First-principles data

Within PET-OMat-S+D3(BJ) (machine-learned potential), C4H20B4Cl2N2O6 [P-1] (at 2 GPa) is found to have a cell volume per atom of 8.4 Å^3/atom.

Within r2SCAN meta-GGA, CuFe2CoNi [P4mm] is found to have a magnetic moment of 1.57 μB per atom.

Within EAM (force field), Fe2Co7Ni3 [Cm] is found to have a lowest zone-centre optic mode frequency (negative when imaginary) of 88.19 cm^-1.

Within r2SCAN meta-GGA, TaMoNiAl9 [R3] (at 5 GPa) is found to have a relative change in volume ΔV/V_0 of -3.428 %.

Within HSE06+D3(BJ), CdGeO3 (cadmium metagermanate) [R-3c] (at 10 GPa) is found to have a calculated minimum vertical band gap of 3.349 eV.

Within r2SCAN meta-GGA, Zn3Se2Te [P3m1] is found to have a hole effective mass (harmonic mean over directions) of 0.272 mₑ.

Within DFT (PBEsol), AlAuAg2Sc4 [R-3m] is found to have an average DOS within approximately ±0.2 eV of the Fermi level of 0.835 states/eV per atom, a Hill shear modulus of 35.55 GPa, a Young's modulus (Voigt–Reuss–Hill average) of 94.86 GPa, a C11 of 156.6 GPa, a C12 of 73.66 GPa and a C13 of 55.64 GPa.

AlIrBa2 [R3m] was studied in MACE-MPA-0 (machine-learned potential), where its ΔH_f equals -0.39 eV atom⁻¹.

Within rVV10, SnBrI [Pnma] (on the lattice of SnClI) (remark: doubtful) is found to have a CBM effective mass of 0.30 mₑ.

Within DD-r2SCANH, ScPb2O3F [P4/nmm] is found to have a calculated band gap of 3.54 eV.

Ni4Pt2FeMn [Pmm2] (-0.8% biaxial strain in the (001) plane) was studied in CHGNet 0.3.0 (machine-learned potential), where its energy relative to the unstrained structure equals 0.364 meV/atom and its half-trace of the in-plane stress tensor (compression negative) equals -0.689 GPa.

Zn4Pd3CoSr2 [P-4m2] was studied in PET-OMat-S (machine-learned potential), where its lowest zone-centre optic mode frequency (negative when imaginary) equals 40.79 cm^-1.

NiPt6Fe [P4/mmm] (-2% biaxial strain in the (001) plane) was studied in DFT (PBEsol), where its perpendicular strain ε_⊥ along the (001) normal equals 2.300 %.

GaSe2 [P1] was studied in HSE06 hybrid DFT, where its CBM effective mass equals 0.24 mₑ.

Within DFT (PBEsol), alpha-elemental iron (+2% biaxial strain in the (110) plane) is found to have a crystal density of 8.383 g/cm3, an average nearest-neighbor distance ⟨d_NN⟩ of 2.404 Å, a minimum first-shell distance around Fe of 2.404 Å, a maximum first-shell bond length around iron of 2.460 Å and a perpendicular strain ε_⊥ along the (110) normal of -1.510 %. Experiment gives unstrained Fe (Im-3m) a density of 7.86 g/cm³ (pure).

Within r2SCAN+D3(BJ), 1T-niobium(IV) selenide (+2.4% uniaxial strain along [1-100], other dimensions held) is found to have an average nearest-neighbor distance ⟨d_NN⟩ of 2.603 Å, a minimum first-shell distance around Nb of 2.603 Å and a maximum first-shell bond length around niobium of 2.614 Å.

Within PET-OMAD-S (machine-learned potential), Sn2Pb4Se5Te [P3m1] (+3.6% shear strain between [1-100] and [11-20]) is found to have an energy relative to the unstrained structure of 2.970 meV/atom and a shear stress σ_s of 0.922 GPa.

Within PET-OMat-S (machine-learned potential), Mg2Be2S3Te [Pmmm] is found to have a lowest zone-centre optic mode frequency (negative when imaginary) of -375.4 cm^-1.

InRu2Pa [Fm-3m] (+1.6% biaxial strain in the (001) plane, other dimensions held) was studied in DFT (PBEsol) (remark: doubtful: the average over energy may be far from the value at the Fermi level itself, and can even change the other way), where its average DOS within approximately ±0.2 eV of the Fermi level equals 1.025 states/eV per atom and its mean Fermi speed equals 1.352 10⁵ m/s.

Within HSE06 hybrid DFT, Lu4AsTe3 [Cmmm] (on the lattice of Sc4AsTe3) is found to have a calculated band gap of 0.00 eV.

Sc4WMn5 [P4/mmm] (spins ferromagnetic) was studied in r2SCAN meta-GGA, where its average DOS within approximately ±0.4 eV of the Fermi level equals 1.059 states/eV per atom, its spin polarization near the Fermi level equals -33.86 % and its largest local magnetic moment (spin contribution) equals 3.900 μ_B.

GaZn2LiO4 [I-42m] was studied in r2SCAN meta-GGA, where its ΔH_f equals -1.94 eV atom⁻¹.

Within r2SCAN+D3(BJ), ZrHf3S5Te3 [P3m1] (+1.6% biaxial strain in the (0001) plane) is found to have an energy relative to the unstrained structure of 4.480 meV/atom and a half-trace of the in-plane stress tensor (compression negative) of 1.853 GPa.

CuRuC5N6O [I4mm] was studied in HSE06 hybrid DFT, where its onset energy of strong light absorption (abs. coeff. 10/μm) equals 4.402 eV, its reflectance R at λ = 589 nm equals 6.308 %, its RI at 589 nm equals 1.671, its extinction coefficient k at 589 nm equals 0.000, its RI at 193 nm equals 1.799 and its extinction coefficient k at 193 nm equals 0.112.